Calculated properties

r2SCAN on HSE06 geometries run on sapphire (Al2O3), substitutional Rh on the Al site, charge +2, spin 1, about C1 symmetry, nucleus: O with 3 Al at 1.90 to 2.08 Å and 1 Rh at 1.95 Å, 1.95 Å from the atom with the most spin (remark: in a test radical the isotropic part was over 25% off the all-electron value) finished: isotropic hyperfine parameter a for ¹⁷O = -4.81 MHz, anisotropic ¹⁷O hyperfine coupling constant b (A∥ = a + 2b) = -5.92 MHz
RPBE on r2SCAN geometries run on Ni2Si (Pnma), substitutional Os on the Ni site, lowest of the nonequivalent sites, elemental-reference or zero-vacancy-energy bounds for the rich limits, equilibrium with other compounds disregarded (remark: not checked against measurements) finished: heat of solution of bulk osmium at the Ni-rich limit = 0.67 eV, heat of solution of bulk osmium at the Si-rich limit = -0.10 eV
RPBE at r2SCAN's lattice run on 4H-SiC, substitutional F on the C site next to substitutional Sc on the Si site, 4H polytype, charge +1, Cs symmetry, atom: the defect's F, with 2 Si and 1 Sc as neighbours finished: highest single-atom vibrational wavenumber with all other atoms frozen = 398 cm^-1
r2SCAN+rVV10 run on trimethylsilylated amorphous SiO2 (2.1 OSi(CH3)3 nm⁻², 2.1 OH nm⁻²), etch step (*O)3Si(OH) + HF(g) + NH3(g) → (*O)3SiF + H2O(g) + NH3(g) (HF replacing OH, with NH3 as the proton's relay), four-coordinate Si site, Si-O = 1.60/1.61/1.62/1.65 Å in the initial state, 1.62 Å bond dissociates, 1.45 nm² periodic cell (remark: one patch of a glass that a learned potential made; one site of one small amorphous model) finished: ΔE_ZPE of the transition state vs. separated reactants = 0.23 eV, ZPE correction to the reaction energy (separated reactants → separated products) = 0.01 eV
RPBE//rev-vdW-DF2 run on CH3OH* → CH3* + OH* step on p-cymene-precovered Ru(10-15) (0.6 cymene nm⁻²), 1.69 nm² cell, cymene: p-cymene (remark: not checked against measurements; the search may have missed a lower arrangement of the layer) finished: reaction energy relative to isolated adsorbed species, without coadsorbate interactions = -1.19 eV
transition-state theory with Eckart tunneling on ωB97M-V//ωB97X-D3(BJ) run on bimolecular gas-phase exchange SiBr4 + Ga(CH3)3 → SiBr3CH3 + Ga(CH3)2Br (remark: not checked against measurements) finished: log10 per-collision reaction probability (HPL, 100 °C) = -20.7, log10 per-collision reaction probability (HPL, 200 °C) = -17.6, log10 per-collision reaction probability (HPL, 300 °C) = -15.5, log10 per-collision reaction probability (HPL, 400 °C) = -13.9
HISS + one-dimensional multiphonon theory with HSE06 coupling run on rutile TiO2 (P42/mnm), substitutional Tc on the Ti site, total magnetic moment 2 μB for q = -1 and 3 μB for q = -2 (remark: a lower electronic state was found; depends on the cell's size; from an extrapolated curve; such values missed their lab check badly, and real capture can be far faster) finished: σn(T = 300 K) for direct multiphonon capture of an electron at a defect of charge -1 = 1.4e-15 cm²
LDA on rescaled PBEsol geometries run on Pt (Fm-3m), (354) surface, unreconstructed, vicinal to (111) (remark: not checked against measurements) finished: work function φ = 5.88 eV; vs lab value: Pt (fcc, Fm-3m): work function 5.32 eV
ωB97M-V/C-PCM//B3LYP-D4 run on Si–O bond-breaking reaction between H3PO4 and SiF3-OH with participation of H3O⁺ under aqueous conditions, 1 M pre-complexed etchant, +3 explicit H2O, associative route (remark: this method missed its lab check) finished: G(product complex) − G(separated reactants) at 25 °C = 42.8 kJ mol⁻¹
HSE06 run on Si dangling bond with three Si back-bonds in the near-interface region of Si(001) covered by Al2O3, 0.5 Å into the Si from interface 2, the lower (001) face of Si against Al2O3, total charge +1, reaction: Si-H → bare Si + H in a nearby bond (remark: one path at one site in one model; this method missed its lab check) finished: energy of the transition state relative to the neutral passivated site alone and a hole at the valence-band edge of Si = 2.29 eV, final-state energy relative to the neutral passivated site and a hole at the Si valence-band maximum = 1.59 eV
HSE06 run on Si vacancy with added 3 H near the interface of nitrided SiO2 on 4H-SiC(11-20), 2.2 Å deep in the 4H-SiC, measured from interface 1 (remark: one site in one model; this method missed its lab check) finished: (+1/0) charge transition level above the VBM of 4H-SiC = 0.54 eV, (0/-1) charge transition level above the VBM of 4H-SiC = 1.60 eV
HSE06 run on interstitial O near the interface of orthorhombic HfO2(100) on amorphous SiO2, 1.2 Å into the amorphous SiO2 from interface 1, bonded to 2 O at charge +2, bonded to 1 Hf + 1 Si at charge -2, Fermi level at the VBM of orthorhombic HfO2, against O2 molecules (remark: one site in one model; not converged with the cell's size; not checked against measurements) finished: E_f (q = -2) = 5.93 eV
r2SCAN on HSE06 geometries run on diamond cubic Si (Fd-3m), S on a lattice site next to N in an interstitial position, charge 0, spin 1/2, about Cs symmetry, nucleus: Si with 1 S at 2.34 Å and 3 Si at 2.34 to 2.36 Å, with the most spin, mean of 2 alike (remark: the cell is far too small for this state; the isotropic part lacks core polarization) finished: Si-29 contact hyperfine constant = -47.6 MHz, ²⁹Si anisotropic hyperfine parameter b (with A∥ = a + 2b) = -8.27 MHz
r2SCAN run on Cu3Al (Pmmn), free-standing 1.16 nm thick (010) film, with the a axis shorter than b, 9 atomic layers, both faces Al/Cu-terminated, 300 K, current along [001] (remark: not checked against measurements) finished: G_ball/W = 12.6 G₀/nm, ballistic conductance per unit cross-sectional area = 0.844 ×10¹⁵ S/m², conductance per unit cross section relative to bulk in the ballistic limit = 0.894, σ/σ_bulk (same constant τ) = 0.889
TASK on r2SCAN+rVV10 geometries run on ferroelectric Pca2_1 ZrO2(001) film sandwiched between Ta-terminated TaC(111) electrodes under short-circuit conditions, film thickness 8 cation planes, misfit strain taken up by rock-salt TaC, sharp interfaces, no domain walls, P measured from cubic fluorite (remark: the same calculation in r2SCAN+rVV10 missed its lab check; includes any change in the interface's bonding) finished: n-type SBH difference between polarization states (away from minus toward the electrode) = -0.83 eV
ωB97X-D3(BJ) run on gas-phase reaction of the precursor Ir(hfac)(CO) with the co-reactant SiH2Cl2, giving Ir(SiH2Cl)(hfac)Cl(CO) by oxidative addition, hfac: hexafluoroacetylacetonate finished: Hirshfeld charge on Ir in the product = 0.21 e
r2SCAN on HSE06 geometries run on cubic BN, substitutional Ni on the B site, charge +1, spin 1, about Cs symmetry, nucleus: B with 4 N at 1.55 to 1.56 Å, 2.63 Å from the atom with the most spin, mean of 3 alike finished: ¹¹B quadrupolar coupling constant CQ = 0.43 MHz, Voronoi spin population of the atom = 0.005 electrons
HSE06-D3(BJ) on r2SCAN+rVV10 geometries run on monolayer PtS2 on a polar monolayer of α-In2Se3-type Ga2Te3, 2×2 on √3×√3 cells, rotated by 30°, the polar layer strained to fit, the polar layer's dipole towards PtS2, which lies on its fourfold side (remark: not checked against measurements) finished: V(top vacuum) − V(bottom vacuum) = 0.784 V
PBEsol on r2SCAN geometries run on MoP (P-6m2), Nb solute, Δμi ≤ 0 and vacancy E_f ≥ 0 as the only bounds on the rich limits, no limits from other compounds (remark: not checked against measurements) finished: equilibrium interstitial diffusion activation energy Q in the Mo-rich limit, measured from its lowest-energy site = 8.67 eV, equilibrium interstitial diffusion activation energy Q in the P-rich limit, measured from its lowest-energy site = 10.19 eV
PBE0-D3(BJ)/SMD//B3LYP-D4 run on Al-N bond breaking by HF(aq) in AlN modeled as an Al(NH2)2(NH3)-NHAl(NH2)2(NH3) cluster, with 3 extra explicit water molecules and 1 M etchant, route where the new group first attaches to the metal (remark: this method missed its lab check; the change with temperature is unreliable; the metal has fewer neighbors than in many solids, so may react far more easily than its film; the metal may hold too few waters; ωB97M-V's barriers on metals are below measured ones; forms with a further bridge, which can be much lower, were left out) finished: log10 k (Eyring, per bond, k in s⁻¹, 80 °C, 1 M etchant) = 5.4
ωB97M-V/SMD//B3LYP-D4 run on aqueous Si–Ge oxidation reaction between H2O2 and the Si(GeH3)(OH)2–GeH3 molecular cluster model of SiGe, reactants plus 4 explicit H2O, etchant conc. 1 M, multistep oxidative route (remark: this method missed its lab check; ωB97M-V's barriers for Ge and SiGe are far above those from measured etch rates) finished: gas-phase electronic energy component of the Gibbs free energy of activation at 25 °C = 33.3 kJ mol⁻¹, implicit-solvent correction to the activation free energy at 25 °C = -8.8 kJ mol⁻¹, ZPE contribution to ΔG‡ at 25 °C = 1.7 kJ mol⁻¹, thermal enthalpy term ΔH‡_therm of the Gibbs energy of activation at 25 °C = -3.6 kJ mol⁻¹, −TΔS contribution to ΔG‡ at 25 °C = 61.8 kJ mol⁻¹
r2SCAN run on fluorinated m-HfO2(-111) slab with F coverage of 18.3 nm⁻², one impact of a neutral 50 eV Xe atom, θi = 0°, b = 1.14 Å from F at +1.0 Å and 1.30 Å from Hf at −0.5 Å relative to the top, T_slab = 0 K, at max force on the projectile (remark: not checked against measurements; one trajectory, not a mean) finished: E_pot relative to the resting slab plus the isolated projectile = 20.41 eV
ωB97X-D3(BJ) run on precursor complex in the gas-phase ligand metathesis of PtF6 with SiH3N(CH3)2 yielding Pt(N(CH3)2)F5 and SiH3F, triplet spin state finished: interatomic distance R(Pt-F) for the bond cleaved during the reaction = 1.98 Å, platinum-fluorine bond order from Mayer analysis for the bond that the reaction breaks = 0.50, interatomic distance R(Si-N) for the bond cleaved during the reaction = 1.83 Å, silicon-nitrogen bond order from Mayer analysis for the bond that the reaction breaks = 0.79, Pt–N separation for the bond created by the reaction = 3.61 Å, Mayer bond order of the Pt–N bond formed in the reaction = 0.00
r2SCAN run on amorphous 2:3:1 indium-gallium-zinc oxide, O atom (bonded to 1 In, 1 Ga and 2 Zn; 2.95 Å from the defect) at interstitial H (charge -1; as H on metal; nearest metals Ga at 1.7 Å, Zn at 1.7 Å, Ga at 2.5 Å, In at 3.5 Å and In at 3.6 Å) (remark: not checked against measurements; a learned potential made the glass; usually not the lowest form at this charge; includes a lasting rearrangement of the glass; without the cell's charged background, about 0.2 eV higher per unit of positive charge; with the core hole its sign may differ) finished: initial-state contribution to the O 1s binding energy shift from the average over O atoms in the defect-free film = 0.21 eV, O 1s binding energy shift in the initial-state approximation, relative to the same atom without the defect = 0.02 eV